When the gas-phase dissociative ionization e⁻ + TeH(tBu) → TeH + tBu⁺ + 2 e⁻ is calculated with PBE0-D3(BJ)//ωB97X-D3(BJ) (remark: not checked against measurements), the thermochemical threshold energy at 0 K is 8.64 eV.